Simulation summary

## an O vacancy holding one H in amorphous In-Sb oxide (In:Sb = 5:1), Fermi level at the conduction band minimum, against ½O2 and ½H2
DD-PBE0 results
remark: a learned potential made the glass; not checked against measurements
standard deviation of the formation energy over sites, charge state +1: 0.35 eV